Simulation summary

DyH₂(110) (Fm-3m)/Ba₂ZnBi₂(011) (Ibam) by r2SCAN+rVV10 with HSE06 band edges (remark: this method failed a lab check: a barrier's change between two metals on one substrate; 4f levels left out) -> Ec − EF at the interface 0.0587 eV, EF − Ev at the interface -0.0268 eV
Re(10-11) (P6₃/mmc)/ZnGeP₂(110) (I-42d) by r2SCAN+rVV10 with HSE06 band edges (remark: this method failed a lab check: a barrier's change between two metals on one substrate) -> Ec − EF at the interface 0.967 eV, EF − Ev at the interface 0.900 eV
ZrRu(110) (Pm-3m)/HfSiO₄(101) (I4₁/amd) by r2SCAN+rVV10 with HSE06 band edges (remark: this method failed a lab check: a barrier's change between two metals on one substrate) -> Ec − EF at the interface 2.27 eV, EF − Ev at the interface 5.02 eV
TiAl₃(001) (I4/mmm)/KSmS₂(10-14) (R-3m) by r2SCAN+rVV10 with HSE06 band edges (remark: this method failed a lab check: a barrier's change between two metals on one substrate; 4f levels left out) -> Ec − EF at the interface 0.684 eV, EF − Ev at the interface 2.41 eV
P6/mmm SrPd5(10-10) on Fm-3m MgO(100) by r2SCAN+rVV10 with HSE06 band edges (remark: this method failed a lab check: a barrier's change between two metals on one substrate) -> Ec − EF at the interface 4.34 eV, EF − Ev at the interface 2.35 eV
Ni₃Sn₄(001) (C2/m)/CdZnTe₂(001) (P-4m2) [zincblende (100)] by r2SCAN+rVV10 with HSE06 band edges (remark: this method failed a lab check: a barrier's change between two metals on one substrate) -> Ec − EF at the interface 0.829 eV, EF − Ev at the interface 0.700 eV
Pnma MoGe2(101) on F-43m CdS(110) by r2SCAN+rVV10 with HSE06 band edges (remark: this method failed a lab check: a barrier's change between two metals on one substrate) -> Ec − EF at the interface 0.261 eV, EF − Ev at the interface 1.85 eV
Pmmn Cu3Ge(001) on R-3c Fe2O3(0001) by r2SCAN+rVV10 with HSE06 band edges (remark: this method failed a lab check: a barrier's change between two metals on one substrate) -> Ec − EF at the interface 1.08 eV, EF − Ev at the interface 2.36 eV
Ag(110) (Fm-3m)/MgGeAs₂(110) (I-42d) by r2SCAN+rVV10 with HSE06 band edges (remark: this method failed a lab check: a barrier's change between two metals on one substrate) -> Ec − EF at the interface 0.943 eV, EF − Ev at the interface 0.570 eV
monolayer MoSSe (Se side down) on Fe(110) by r2SCAN+rVV10 with HSE06 band edges (remark: this method failed a lab check: a barrier's change between two contacts, against spectra) -> Ec − EF at the interface 0.898 eV, EF − Ev at the interface 1.05 eV
I4/mcm Ta5Si3(101) on P-4m2 InGaSb2(100) [zincblende (110)] by r2SCAN+rVV10 with HSE06 band edges (remark: this method failed a lab check: a barrier's change between two metals on one substrate) -> Ec − EF at the interface -0.0399 eV, EF − Ev at the interface 0.152 eV
HoRh(111) (Pm-3m)/AlAs(100) (F-43m), fit 3 by r2SCAN+rVV10 with HSE06 band edges (remark: this method failed a lab check: a barrier's change between two metals on one substrate; 4f levels left out) -> Ec − EF at the interface 0.887 eV, EF − Ev at the interface 1.09 eV
ZrC(100) (Fm-3m)/Li₃Sb(111) (Fm-3m) by r2SCAN+rVV10 with HSE06 band edges (remark: this method failed a lab check: a barrier's change between two metals on one substrate) -> Ec − EF at the interface 1.09 eV, EF − Ev at the interface -0.0585 eV
ZrS(001) (P4/nmm)/HfZrO₄(001) (P-1) [baddeleyite (001)] by r2SCAN+rVV10 with HSE06 band edges (remark: this method failed a lab check: a barrier's change between two metals on one substrate) -> Ec − EF at the interface 0.731 eV, EF − Ev at the interface 4.64 eV
W(110)/single-layer ZrNCl by r2SCAN+rVV10 with HSE06 band edges (remark: this method failed a lab check: a barrier's change between two contacts, against spectra) -> Ec − EF at the interface 0.0938 eV, EF − Ev at the interface 2.79 eV
Fm-3m Ac(111) on P63mc AlN(10-10) by r2SCAN+rVV10 with HSE06 band edges (remark: this method failed a lab check: a barrier's change between two metals on one substrate) -> Ec − EF at the interface 2.57 eV, EF − Ev at the interface 3.07 eV
NbGa₃(001) (I4/mmm)/Ca₃WO₆(010) (P2₁/c) by r2SCAN+rVV10 with HSE06 band edges (remark: this method failed a lab check: a barrier's change between two metals on one substrate) -> Ec − EF at the interface 0.479 eV, EF − Ev at the interface 4.14 eV
Pt(111) on SnO2(110) (rutile structure) by r2SCAN+rVV10 with HSE06 band edges -> Ec − EF at the interface 0.522 eV
Fm-3m Al(110) on P21/c La2Si2O7(011), fit 3 by r2SCAN+rVV10 with HSE06 band edges (remark: this method failed a lab check: a barrier's change between two metals on one substrate) -> Ec − EF at the interface 3.24 eV, EF − Ev at the interface 3.71 eV
Au(100) (Fm-3m)/LuN(100) (Fm-3m) by r2SCAN+rVV10 with HSE06 band edges (remark: this method failed a lab check: a barrier's change between two metals on one substrate) -> Ec − EF at the interface 0.485 eV, EF − Ev at the interface 0.579 eV
film of Nb(110) on ZrO2-ended BaZrO₃(001) by r2SCAN+rVV10 with HSE06 band edges -> Ec − EF at the interface 0.881 eV
Mo₃Te₄(10-11) (R-3)/AlGaN₂(010) (Pmc2₁) [wurtzite (10-10)] by r2SCAN+rVV10 with HSE06 band edges (remark: this method failed a lab check: a barrier's change between two metals on one substrate) -> Ec − EF at the interface 2.63 eV, EF − Ev at the interface 1.76 eV
Al on AlAs(110) by r2SCAN with HSE06 band edges (remark: this method failed a lab check: a barrier's change between two contacts on one III–V crystal; this method failed a lab check: a barrier's change between two nitrides or other such compounds on Si or Ge) -> Ec − EF at the interface 0.889 eV, EF − Ev at the interface 1.10 eV [expt.: Al on AlAs: Schottky barrier for electrons 0.85 eV (film, (100) face, n-type, MBE-grown (3x2) starting surface, I-V), Schottky barrier for holes 1.4 eV]
Pbam Ti9Se2(010) on Pm-3m KHgF3(100) by r2SCAN+rVV10 with HSE06 band edges (remark: this method failed a lab check: a barrier's change between two metals on one substrate) -> Ec − EF at the interface 0.166 eV, EF − Ev at the interface 2.00 eV
VTc(100) (Pm-3m)/SiC₂N₄(100) (Pn-3m) by r2SCAN+rVV10 with HSE06 band edges (remark: this method failed a lab check: a barrier's change between two metals on one substrate) -> Ec − EF at the interface 2.78 eV, EF − Ev at the interface 2.79 eV
V₃B₂(100) (P4/mbm)/ZnSnF₆(01-12) (R-3) by r2SCAN+rVV10 with HSE06 band edges (remark: this method failed a lab check: a barrier's change between two metals on one substrate) -> Ec − EF at the interface 0.235 eV, EF − Ev at the interface 6.09 eV
Re–Ge(111) interface by r2SCAN with HSE06 band edges -> Ec − EF at the interface 0.606 eV, EF − Ev at the interface 0.0462 eV
Pd(110) (Fm-3m)/SrCN₂(01-12) (R-3m) by r2SCAN+rVV10 with HSE06 band edges (remark: this method failed a lab check: a barrier's change between two metals on one substrate) -> Ec − EF at the interface 2.35 eV, EF − Ev at the interface 2.06 eV
Al(111) (Fm-3m)/RbLuO₂(10-14) (R-3m) by r2SCAN+rVV10 with HSE06 band edges (remark: this method failed a lab check: a barrier's change between two metals on one substrate) -> Ec − EF at the interface 1.79 eV, EF − Ev at the interface 3.38 eV
TiN(100) (Fm-3m)/LiRhO₂(10-14) (R-3m) by r2SCAN+rVV10 with HSE06 band edges (remark: this method failed a lab check: a barrier's change between two metals on one substrate) -> Ec − EF at the interface 0.462 eV, EF − Ev at the interface 2.92 eV
MoSi₂(001) (I4/mmm)/Bi₄Si₃O₁₂(100) (I-43d) by r2SCAN+rVV10 with HSE06 band edges (remark: this method failed a lab check: a barrier's change between two metals on one substrate) -> Ec − EF at the interface 2.42 eV, EF − Ev at the interface 2.41 eV
P63/mmc La(0001) on Fm-3m BaS(100) by r2SCAN+rVV10 with HSE06 band edges (remark: this method failed a lab check: a barrier's change between two metals on one substrate) -> Ec − EF at the interface 0.227 eV, EF − Ev at the interface 2.84 eV